## ditantalum pentoxide (Ta2O5) [Pbam], tantalum-site hafnium, 1 out of 8
BLYP results
remark: doubtful
net μ_spin per cell: 0.001 Bohr magnetons
largest on-site spin moment: 0.000 Bohr magnetons

## tungsten(IV) sulfide (WS2), tungsten-site vanadium in a sheet, 14.3% V-doped, at an in-plane biaxial strain of +0.5%
PBEsol results
remark: doubtful
net μ_spin per cell: 0.333 Bohr magnetons
largest on-site spin moment: 0.115 Bohr magnetons

## In3GaAs4 [R3m], gallium-site iron, 1 out of 4
PBE results
remark: doubtful: the moment doesn't fit the electron count, so bands are partly filled on this k-mesh
net μ_spin per cell: 4.551 Bohr magnetons
largest on-site spin moment: 3.314 Bohr magnetons

## hexagonal germanium(IV) oxide, neutral vacancy on the germanium sublattice, periodic cell with 27 atoms
PBE+D3 results
net μ_spin per cell: 4.001 Bohr magnetons
largest on-site spin moment: 0.841 Bohr magnetons

## chalcopyrite BeSiN2 [I-42d], C substituting for N, 1 in 16
PBEsol results
net μ_spin per cell: 0.999 Bohr magnetons
largest on-site spin moment: 0.316 Bohr magnetons

## ScAlN2 [R-3m], neutral vacancy on the scandium sublattice, periodic cell with 28 atoms
PBEsol results
remark: doubtful: the moment doesn't fit the electron count, so bands are partly filled on this k-mesh
net μ_spin per cell: 0.640 Bohr magnetons
largest on-site spin moment: 0.062 Bohr magnetons

## Sc2In2GaN5 [R3m], neutral vacancy on the indium sublattice (site 2 of 2), periodic cell with 30 atoms
PBE results
remark: doubtful: the moment doesn't fit the electron count, so bands are partly filled on this k-mesh
net μ_spin per cell: 1.974 Bohr magnetons
largest on-site spin moment: 0.518 Bohr magnetons

## Na6Cl5Br [P2/m], sodium-site lead (site 1 of 4), 1 out of 12
PBE results
net μ_spin per cell: 0.999 Bohr magnetons
largest on-site spin moment: 0.318 Bohr magnetons

## W3MoSe8 [Pmm2], neutral vacancy on the tungsten sublattice (site 1 of 3), periodic cell with 24 atoms
TPSS results
remark: doubtful: the moment doesn't fit the electron count, so bands are partly filled on this k-mesh
net μ_spin per cell: 0.750 Bohr magnetons
largest on-site spin moment: 0.109 Bohr magnetons

## Li3Cl2Br [C2/m], bromine-site selenium, 1 out of 5
PBEsol results
remark: doubtful: it relaxed to a cell whose proportions differ from the given one's by over 8%
net μ_spin per cell: 1 Bohr magnetons
largest on-site spin moment: 0.308 Bohr magnetons

## Ga2AlP3 [P3m1], gallium-site iron (site 1 of 2), 1 out of 8
PBEsol results
remark: doubtful
net μ_spin per cell: 3.083 Bohr magnetons

## FePt2Hg [P4/mmm], neutral vacancy on the mercury sublattice, periodic cell with 32 atoms
PBE results
remark: doubtful
net μ_spin per cell: 29.45 Bohr magnetons

## FeNbO4 [F222], Sn substituting for Fe, 1 in 8
PBE results
remark: doubtful: the moment doesn't fit the electron count, so bands are partly filled on this k-mesh
net μ_spin per cell: 4.47 Bohr magnetons
largest on-site spin moment: 3.574 Bohr magnetons

## wurtzite zinc monosulfide, neutral vacancy on the zinc sublattice, 36-atom supercell at -1% (0001) epitaxial strain
PBE results
remark: doubtful
net μ_spin per cell: 0.478 Bohr magnetons
largest on-site spin moment: 0.052 Bohr magnetons

## GaAlPAs [Pmm2], neutral vacancy on the arsenic sublattice, periodic cell with 32 atoms
PBEsol results
remark: doubtful: the moment doesn't fit the electron count, so bands are partly filled on this k-mesh
net μ_spin per cell: 0.701 Bohr magnetons
largest on-site spin moment: 0.050 Bohr magnetons

## scandium oxysulphide (Sc2O2S) [P63/mmc], scandium-site hafnium, 1 out of 12
r2SCAN results
remark: doubtful
net μ_spin per cell: 0.000 Bohr magnetons
largest on-site spin moment: 0.000 Bohr magnetons